Simulation summary

| crystal | symmetry | system | method | result |
|---|---|---|---|---|
| WSi2 | - | (110) film, about 11 Å thick, with Ta for the outermost W | PBEsol | DOS within ~0.2 eV of EF 0.526 states/eV per atom |
| TiPdSi2 | P21/m | - | PBE | DOS within ~0.2 eV of EF 0.331 states/eV per atom |
| (001)-oriented rock-salt ScSe surface | No. 225 | 21.6 Å film | PBEsol | DOS within ~0.2 eV of EF 0.567 states/eV per atom |
| TiVO4 | I-4m2 | - | PBEsol | DOS within ~0.2 eV of EF 0.542 states/eV per atom; spin polarisation of the electronic states near the Fermi level 92.83 %; largest local magnetic moment (spin contribution) 0.958 Bohr magnetons |
| (110)-oriented Ru₂IrAg surface | No. 47 | 8.9 Å film | PBE | DOS within ~0.2 eV of EF 1.252 states/eV per atom |
| (101̄0)-oriented anti-NiAs-type NbN surface | - | 5.1 Å film | PBEsol | DOS within ~0.2 eV of EF 0.766 states/eV per atom |
| (110)-oriented TiRuO₄ surface | No. 109 | 9.3 Å film | PW91 | DOS within ~0.2 eV of EF 0.575 states/eV per atom |
| (112̄0)-oriented Pd₂BiSb surface | No. 187 | 4.2 Å film | PBE | DOS within ~0.2 eV of EF 0.575 states/eV per atom |